With PBEsol+DMFT, we obtain for beta-dinickel diphosphate (remark: not the ground state) a largest lasting magnetic moment of any d shell in the paramagnetic regime of 1.903 μB and a largest instantaneous d-electron local moment of 1.928 μB.

Calculations on hexagonal Mn$_4$NiAuN$_2$ (P$\bar{6}$m2) with PBEsol+DMFT yield a largest lasting magnetic moment of any d shell in the paramagnetic regime of 2.741 μB and a largest instantaneous d-electron local moment of 3.135 μB.

With PBEsol+DMFT, we obtain for VSn2 (I4/mcm) a largest lasting magnetic moment of any d shell in the paramagnetic regime of 0.620 μB, a largest instantaneous d-electron local moment of 2.009 μB and a m*/m$_{band}$ of 1.558.

Calculations on the (11-20) surface of TaFeB4 (P6/mmm) (6.2 Å film) with PBEsol+DMFT yield a largest lasting magnetic moment of any d shell in the paramagnetic regime of 0.878 μB, a largest instantaneous d-electron local moment of 1.877 μB and a m*/m$_{band}$ of 1.775.

With PBEsol+DMFT, we obtain for Fe2PtPdGaSi (P4mm) a largest lasting magnetic moment of any d shell in the paramagnetic regime of 1.940 μB and a largest instantaneous d-electron local moment of 2.377 μB.

With PBEsol+DMFT, we obtain for RuCo2PtAl4 (Cmmm) a largest lasting magnetic moment of any d shell in the paramagnetic regime of 0.221 μB and a largest instantaneous d-electron local moment of 1.348 μB.

With PBEsol+DMFT, we obtain for Ge incorporated on the Al sublattice (GeAl) in tetragonal Sr$_2$FeAlO$_6$ (P4/mmm) (substituted fraction x = 1/4) a largest lasting magnetic moment of any d shell in the paramagnetic regime of 3.135 μB and a largest instantaneous d-electron local moment of 3.370 μB.

Calculations on triclinic MnSb$_2$S$_4$ (P$\bar{1}$) with PBEsol+DMFT (remark: not the ground state) yield a largest lasting magnetic moment of any d shell in the paramagnetic regime of 4.763 μB and a largest instantaneous d-electron local moment of 4.788 μB.

With PBEsol+DMFT, we obtain for Ag incorporated on the Pt sublattice (AgPt) (site 1 of 2) in tetragonal FePt$_3$ (P4/mmm) (substituted fraction x = 1/24) a largest lasting magnetic moment of any d shell in the paramagnetic regime of 2.908 μB and a largest instantaneous d-electron local moment of 3.047 μB.

Calculations on TiAu2 (I4/mmm) with PBEsol+DMFT yield a largest lasting magnetic moment of any d shell in the paramagnetic regime of 0.417 μB, a largest instantaneous d-electron local moment of 1.686 μB and a m*/m$_{band}$ of 1.472.

Calculations on YMn7O12 (Im-3, #204) with PBEsol+DMFT (remark: not the ground state) yield a largest lasting magnetic moment of any d shell in the paramagnetic regime of 3.961 μB and a largest instantaneous d-electron local moment of 4.039 μB.

Calculations on Ir incorporated on the Co sublattice (IrCo) (site 5 of 7) in trigonal Ru$_2$Co$_7$Cu$_7$ (P3m1) (doped with 14.3% iridium) with PBEsol+DMFT yield a largest lasting magnetic moment of any d shell in the paramagnetic regime of 1.097 μB and a largest instantaneous d-electron local moment of 1.697 μB.

With PBEsol+DMFT, we obtain for Zn incorporated on the Cu sublattice (ZnCu) (next to 2 Co, 6 Cu and 4 Ni) in monoclinic CoNiCu$_2$ (P2/m) (doped with 12.5% zinc) a largest lasting magnetic moment of any d shell in the paramagnetic regime of 1.125 μB and a largest instantaneous d-electron local moment of 1.663 μB.

Calculations on tetragonal Cu$_4$MnTe$_4$ (I$\bar{4}$2m) with PBEsol+DMFT yield a largest lasting magnetic moment of any d shell in the paramagnetic regime of 3.815 μB and a largest instantaneous d-electron local moment of 3.925 μB.

With PBEsol+DMFT, we obtain for the (001) surface of tetragonal nickel diselenide (NiSe$_2$) (I4$_1$/amd) (t$_{film}$ = 9.7 Å) a largest lasting magnetic moment of any d shell in the paramagnetic regime of 0.244 μB, a largest instantaneous d-electron local moment of 1.094 μB and a m*/m$_{band}$ of 1.349.

With PBEsol+DMFT, we obtain for the (11$\bar{2}$0) surface of rhombohedral PdAu$_2$ (R$\bar{3}$m) (t$_{film}$ = 7.1 Å) a largest lasting magnetic moment of any d shell in the paramagnetic regime of 0.064 μB, a largest instantaneous d-electron local moment of 0.629 μB and a m*/m$_{band}$ of 1.047.

Calculations on the neutral B vacancy (VB) in cubic Mn$_2$Rh$_6$B (Fm$\bar{3}$m) (36-site supercell) with PBEsol+DMFT yield a largest lasting magnetic moment of any d shell in the paramagnetic regime of 3.907 μB and a largest instantaneous d-electron local moment of 4.027 μB.

Calculations on vanadium incorporated on the Si sublattice in stannite Cu$_2$ZnSiTe$_4$ (I$\bar{4}$2m) (substituted fraction x = 1/4) with PBEsol+DMFT yield a largest lasting magnetic moment of any d shell in the paramagnetic regime of 2.547 μB and a largest instantaneous d-electron local moment of 2.936 μB.

With PBEsol+DMFT, we obtain for the neutral Sc vacancy (VSc) in monoclinic ScMnCo$_2$C (P2/m) (30-site supercell) a largest lasting magnetic moment of any d shell in the paramagnetic regime of 2.024 μB and a largest instantaneous d-electron local moment of 2.613 μB.

Calculations on a neutral Ru antisite on the Cu site (RuCu) in trigonal Ba$_3$RuCu$_2$O$_9$ (P$\bar{3}$m1) (30-site supercell) with PBEsol+DMFT yield a largest lasting magnetic moment of any d shell in the paramagnetic regime of 1.947 μB and a largest instantaneous d-electron local moment of 2.388 μB.

Calculations on the (11$\bar{2}$0) surface of hexagonal BaPdP (P$\bar{6}$m2) (t$_{film}$ = 4.2 Å) with PBEsol+DMFT yield a largest lasting magnetic moment of any d shell in the paramagnetic regime of 0.043 μB, a largest instantaneous d-electron local moment of 0.652 μB and a m*/m$_{band}$ of 1.021.

Calculations on Ni substituting for Si in Si2CN4 (Aea2) (25% Ni) with PBEsol+DMFT yield a largest lasting magnetic moment of any d shell in the paramagnetic regime of 1.362 μB and a largest instantaneous d-electron local moment of 1.751 μB.

With PBEsol+DMFT, we obtain for the neutral O vacancy (VO) (next to 1 Mn, 1 Rh and 1 Te) in monoclinic MnRh$_2$TeO$_8$ (P2/m) (24-site supercell) a largest lasting magnetic moment of any d shell in the paramagnetic regime of 3.765 μB and a largest instantaneous d-electron local moment of 3.875 μB.

With PBEsol+DMFT, we obtain for Pt incorporated on the Mo sublattice (PtMo) (site 1 of 2) in alpha-nickel(II) molybdate (substituted fraction x = 1/4) a largest lasting magnetic moment of any d shell in the paramagnetic regime of 1.814 μB and a largest instantaneous d-electron local moment of 1.875 μB.

Calculations on triclinic ordered Hf$_{0.5}$Ti$_{0.5}$Cr$_3$C$_2$N$_2$ (P$\bar{1}$) with PBEsol+DMFT yield a largest lasting magnetic moment of any d shell in the paramagnetic regime of 0.388 μB, a largest instantaneous d-electron local moment of 1.943 μB and a m*/m$_{band}$ of 1.449.

Calculations on Mn incorporated on the Ir sublattice (MnIr) in NiAs-type IrSn (P6$_3$/mmc) (doped with 16.7% manganese) with PBEsol+DMFT yield a largest lasting magnetic moment of any d shell in the paramagnetic regime of 3.601 μB and a largest instantaneous d-electron local moment of 3.735 μB.

Calculations on S incorporated on the N sublattice (S$_{\mathrm{N}}$) (next to 6 Ti) in hexagonal Ti$_2$V$_2$AlN$_3$ (P6$_3$/mmc) (doped with 16.7% sulfur) with PBEsol+DMFT yield a largest lasting magnetic moment of any d shell in the paramagnetic regime of 0.458 μB and a largest instantaneous d-electron local moment of 1.920 μB.

Calculations on an ultrathin sheet of O3-cobalt(IV) oxide (thickness 1 layer) with PBEsol+DMFT yield a largest lasting magnetic moment of any d shell in the paramagnetic regime of 0.694 μB, a largest instantaneous d-electron local moment of 1.560 μB and a m*/m$_{band}$ of 1.982.

Calculations on Fe incorporated on the Cu sublattice (FeCu) (site 2 of 2) in hexagonal Y$_2$Cu$_2$Te (P$\bar{6}$m2) (substituted fraction x = 1/12) with PBEsol+DMFT yield a largest lasting magnetic moment of any d shell in the paramagnetic regime of 1.163 μB and a largest instantaneous d-electron local moment of 2.055 μB.

With PBEsol+DMFT, we obtain for Au incorporated on the Ag sublattice (AuAg) in tetragonal HfPd$_6$Ag (P4/mmm) (substituted fraction x = 1/4) a largest lasting magnetic moment of any d shell in the paramagnetic regime of 0.035 μB and a largest instantaneous d-electron local moment of 0.604 μB.

Calculations on PdGaO2 (P63/mmc) with PBEsol+DMFT yield a largest lasting magnetic moment of any d shell in the paramagnetic regime of 0.092 μB and a largest instantaneous d-electron local moment of 0.884 μB.

With PBEsol+DMFT, we obtain for the (001) surface of Pt5PdCu6 (P2/m) (13.0 Å film) a largest lasting magnetic moment of any d shell in the paramagnetic regime of 0.040 μB, a largest instantaneous d-electron local moment of 0.646 μB and a m*/m$_{band}$ of 1.004.